Computed values

intermetallic Au3Ga2Sn (Pmma, #51) by r²SCAN → plasma frequency 5.82 eV, rms Fermi velocity 8.96 ×10⁵ m/s, resistivity times mean free path 13.8 ×10⁻¹⁶ Ω m², lowest plasma frequency 4.46 eV, highest plasma frequency 6.97 eV, resistivity times mean free path along best axis 10.2 ×10⁻¹⁶ Ω m²
ullmannite-type NiSbSe by r²SCAN → plasma frequency 2.93 eV, rms Fermi velocity 3.55 ×10⁵ m/s, resistivity times mean free path 22.8 ×10⁻¹⁶ Ω m²
YCo2SiC (Cmcm, #63) by r²SCAN → plasma frequency 3.12 eV, rms Fermi velocity 3.75 ×10⁵ m/s, resistivity times mean free path 20.2 ×10⁻¹⁶ Ω m², lowest plasma frequency 2.74 eV, highest plasma frequency 3.36 eV, resistivity times mean free path along best axis 17.7 ×10⁻¹⁶ Ω m²
CaPdAgGe2 (calcium palladium silver germanide) (I-4m2, #119) by r²SCAN → plasma frequency 5.28 eV, rms Fermi velocity 6.99 ×10⁵ m/s, resistivity times mean free path 13.3 ×10⁻¹⁶ Ω m², lowest plasma frequency 4.79 eV, highest plasma frequency 6.14 eV, resistivity times mean free path along best axis 10.6 ×10⁻¹⁶ Ω m²
intermetallic Zr2IrGa2 (P4/mbm, #127) by r²SCAN → plasma frequency 3.15 eV, rms Fermi velocity 3.47 ×10⁵ m/s, resistivity times mean free path 18.4 ×10⁻¹⁶ Ω m², lowest plasma frequency 2.64 eV, highest plasma frequency 3.97 eV, resistivity times mean free path along best axis 12.5 ×10⁻¹⁶ Ω m²
intermetallic RhPd2Pt (P4/mmm, #123) by r²SCAN → plasma frequency 6.58 eV, rms Fermi velocity 4.71 ×10⁵ m/s, resistivity times mean free path 6.43 ×10⁻¹⁶ Ω m², lowest plasma frequency 5.80 eV, highest plasma frequency 6.93 eV, resistivity times mean free path along best axis 5.79 ×10⁻¹⁶ Ω m²
In4I4Br (C2/m, #12) by r2SCAN+rVV10 → plasma frequency 1.80 eV, rms Fermi velocity 3.16 ×10⁵ m/s, resistivity times mean free path 51.1 ×10⁻¹⁶ Ω m², lowest plasma frequency 1.30 eV, highest plasma frequency 2.23 eV, resistivity times mean free path along best axis 35.0 ×10⁻¹⁶ Ω m²
intermetallic La12MgNi5 (Immm, #71) by r²SCAN → plasma frequency 1.92 eV, rms Fermi velocity 2.11 ×10⁵ m/s, resistivity times mean free path 30.5 ×10⁻¹⁶ Ω m², lowest plasma frequency 1.74 eV, highest plasma frequency 2.05 eV, resistivity times mean free path along best axis 26.6 ×10⁻¹⁶ Ω m²